{"compound": "Si", "system": "substitutional sulfur impurity, charge +1, spin 1/2, about C3v symmetry, nucleus: Si with 4 Si at 2.35 to 2.37 Å, 3.77 Å from the atom with the most spin, mean of 6 alike", "method": "hybrid DFT (HSE06)", "remark": "the isotropic part lacks core polarization", "²⁹Si a_iso [MHz]": -11.2, "b(²⁹Si) (A∥ = a + 2b) [MHz]": -0.68}